First-principles data

[r²SCAN + T-matrix and Boltzmann transport] ZnInGaO₄ in R3m, point defect Si_Zn, ordered model, q = +2, n_def = 1×10²⁰ cm⁻³, without phonon-carrier scattering (remark: this method missed its lab check on dopants that give free carriers; the defect's scattering is probably a little low; the real, disordered material conducts heat much less well): average phonon-defect relaxation rate 1/τ at 0.5 THz, force-constant change only = 0.076 ns⁻¹, average phonon-defect relaxation rate 1/τ at 1 THz, force-constant change only = 2.2 ns⁻¹
[PBEsol (partly with r²SCAN force constants) + T-matrix and Boltzmann transport] bixbyite In₂O₃ in Ia-3, point defect Li_In, C2-symmetric In site, q = +1, 1 unpaired electron(s), no free-carrier scattering, 1×10²⁰ cm⁻³ (remark: the same calculation in r2SCAN missed its lab check on dopants that give free carriers; the defect's scattering is probably a little low; leaves out scattering by the defect's spin or reorientation): average phonon-defect relaxation rate 1/τ at 0.5 THz, force-constant change only = 0.32 ns⁻¹, average phonon-defect relaxation rate 1/τ at 1 THz, force-constant change only = 6.7 ns⁻¹, average phonon-defect relaxation rate 1/τ at 1.5 THz, force-constant change only = 110 ns⁻¹, average phonon-defect relaxation rate 1/τ at 2 THz, force-constant change only = 110 ns⁻¹, average phonon-defect relaxation rate 1/τ at 3 THz, force-constant change only = 110 ns⁻¹, average phonon-defect relaxation rate 1/τ at 4 THz, force-constant change only = 120 ns⁻¹
[PBEsol (partly with r²SCAN force constants) + T-matrix and Boltzmann transport] AlSb in F-43m, interstitial Fe, neutral, 2 unpaired electrons, 1e20 defects/cm³ (remark: the same calculation in r2SCAN missed its lab check; leaves out scattering by the defect's spin or reorientation): average phonon-defect relaxation rate 1/τ at 0.5 THz, force-constant change only = 0.057 ns⁻¹, average phonon-defect relaxation rate 1/τ at 1 THz, force-constant change only = 1.5 ns⁻¹, average phonon-defect relaxation rate 1/τ at 1.5 THz, force-constant change only = 29 ns⁻¹, average phonon-defect relaxation rate 1/τ at 2 THz, force-constant change only = 32 ns⁻¹, average phonon-defect relaxation rate 1/τ at 3 THz, force-constant change only = 15 ns⁻¹
[HSE06 (partly with r²SCAN force constants) + T-matrix and Boltzmann transport] 4H-SiC in P6₃mc, point defect Al_C, 4H polytype, Al on the hexagonal C site and relaxed off it, resembling an interstitial next to a vacancy, q = +3, 2 unpaired electrons, carrier scattering excluded, 1e20 defects/cm³ (remark: the same calculation in r2SCAN missed its lab check on dopants that give free carriers; the defect's scattering is probably a little low; leaves out scattering by the defect's spin or reorientation; from a small supercell, whose images affect the defect strongly): average phonon-defect relaxation rate 1/τ at 2 THz, force-constant change only = 1.0 ns⁻¹, average phonon-defect relaxation rate 1/τ at 3 THz, force-constant change only = 7.0 ns⁻¹, average phonon-defect relaxation rate 1/τ at 4 THz, force-constant change only = 41 ns⁻¹, average phonon-defect relaxation rate 1/τ at 6 THz, force-constant change only = 370 ns⁻¹, average phonon-defect relaxation rate 1/τ at 8 THz, force-constant change only = 190 ns⁻¹, average phonon-defect relaxation rate 1/τ at 12 THz, force-constant change only = 180 ns⁻¹
[r²SCAN + T-matrix and Boltzmann transport] wurtzite ZnO in P6₃mc, point defect Asᵢ, 1×10²⁰ cm⁻³ of defects in the +3 charge state, neglecting phonon-carrier scattering (remark: this method missed its lab check on dopants that give free carriers; the defect's scattering is probably a little low; its structure depends on the supercell's size): average phonon-defect relaxation rate 1/τ at 1.5 THz, force-constant change only = 100 ns⁻¹, average phonon-defect relaxation rate 1/τ at 2 THz, force-constant change only = 77 ns⁻¹, average phonon-defect relaxation rate 1/τ at 3 THz, force-constant change only = 150 ns⁻¹, average phonon-defect relaxation rate 1/τ at 4 THz, force-constant change only = 160 ns⁻¹
[PBEsol (partly with r²SCAN force constants) + T-matrix and Boltzmann transport] wurtzite GaN in P6₃mc, point defect Asᵢ, 1×10²⁰ cm⁻³ of defects in the +3 charge state, neglecting phonon-carrier scattering (remark: the same calculation in r2SCAN missed its lab check on dopants that give free carriers; the defect's scattering is probably a little low; rough, as an atom is too loosely held to be harmonic): average phonon-defect relaxation rate 1/τ at 1 THz, force-constant change only = 2.8 ns⁻¹, average phonon-defect relaxation rate 1/τ at 1.5 THz, force-constant change only = 2.8 ns⁻¹, average phonon-defect relaxation rate 1/τ at 2 THz, force-constant change only = 7.8 ns⁻¹, average phonon-defect relaxation rate 1/τ at 3 THz, force-constant change only = 46 ns⁻¹, average phonon-defect relaxation rate 1/τ at 4 THz, force-constant change only = 140 ns⁻¹, average phonon-defect relaxation rate 1/τ at 6 THz, force-constant change only = 150 ns⁻¹
[HSE06 (partly with r²SCAN force constants) + T-matrix and Boltzmann transport] cubic InAs in F-43m, point defect Nb_In, charge state +1, 1 unpaired electron, free-carrier scattering neglected, defect concentration 1 × 10²⁰ cm⁻³ (remark: the same calculation in r2SCAN missed its lab check on dopants that give free carriers; the defect's scattering is probably a little low; leaves out scattering by the defect's spin or reorientation; from a small supercell, whose images affect the defect strongly): average phonon-defect relaxation rate 1/τ at 0.5 THz, force-constant change only = 0.10 ns⁻¹, average phonon-defect relaxation rate 1/τ at 1 THz, force-constant change only = 3.8 ns⁻¹, average phonon-defect relaxation rate 1/τ at 1.5 THz, force-constant change only = 38 ns⁻¹, average phonon-defect relaxation rate 1/τ at 2 THz, force-constant change only = 50 ns⁻¹
[HSE06 (partly with r²SCAN force constants) + T-matrix and Boltzmann transport] beta-Si3N4 in P63/m, interstitial Pt, neutral, 1e20 defects/cm³ (remark: the same calculation in r2SCAN missed its lab check; the change in the bonds probably reaches beyond the atoms calculated; this method makes the pure crystal's conductivity far too high): average phonon-defect relaxation rate 1/τ at 2 THz, force-constant change only = 0.095 ns⁻¹, average phonon-defect relaxation rate 1/τ at 3 THz, force-constant change only = 3.6 ns⁻¹, average phonon-defect relaxation rate 1/τ at 4 THz, force-constant change only = 5.1 ns⁻¹, average phonon-defect relaxation rate 1/τ at 6 THz, force-constant change only = 89 ns⁻¹, average phonon-defect relaxation rate 1/τ at 8 THz, force-constant change only = 92 ns⁻¹, average phonon-defect relaxation rate 1/τ at 12 THz, force-constant change only = 98 ns⁻¹